trigonal InSb2Se3S3 in P-31m, No. 162
functional: r2SCAN+rVV10
ρ_calc: 5.17 g/cm^3
decomposition energy ΔE_d (compound minus competing phases): 95 meV atom⁻¹
cohesive energy (E_coh): 3.14 eV atom⁻¹
DOS at the Fermi level: 0.45 per eV per atom

monoclinic Be2BPN4 in Pc, No. 7
functional: r2SCAN
ρ_calc: 3.31 g/cm^3
decomposition energy ΔE_d (compound minus competing phases): 37 meV atom⁻¹
cohesive energy (E_coh): 5.71 eV atom⁻¹

orthorhombic ZnSiO3 in Pnma, No. 62
functional: r2SCAN+rVV10
ρ_calc: 4.59 g/cm^3
decomposition energy ΔE_d (compound minus competing phases): 67 meV atom⁻¹
cohesive energy (E_coh): 5.46 eV atom⁻¹
measured: ZnSiO3 (amorphous): density 3.86 g/cm³ (glass)

orthorhombic LiAgF4 in Cmc21, No. 36
functional: r2SCAN+rVV10
ρ_calc: 4.45 g/cm^3
cohesive energy (E_coh): 3.24 eV atom⁻¹